Simulation summary

At the r2SCAN+rVV10 level, a single Rh adatom at an A step (with a square microfacet) of Ag(111) (remark: the adatom is metastable, as it's lower once it enters or rearranges the surface) shows a nearest-neighbor Ag distance at the step foot of 2.63 Å, a Bader net atomic charge at the bottom of the step of -0.20 e and a magnitude of the Hirshfeld spin moment at the step's foot of 0.00 μ_B.